Computed values

| crystal | symmetry | functional | elastic stiffness constant C44 [GPa] | Poisson's ratio νH in the Hill approximation | speed of sound (longitudinal, polycrystalline) [km s⁻¹] | transverse elastic wave velocity in the polycrystal [km s⁻¹] | θD^el [K] | lab value |
|---|---|---|---|---|---|---|---|---|
| Sn4GeTe5 | R-3m | PET-OMat-S (machine-learned potential) | 38.86 | 0.269 | 3.320 | 1.867 | 195.5 | Sn0.8Ge0.2Te (alloy, NaCl type, Fm-3m): Debye temperature 130 K (powder, effective value for Sn atoms, cubic phase, p-type, Mössbauer recoilless fraction) |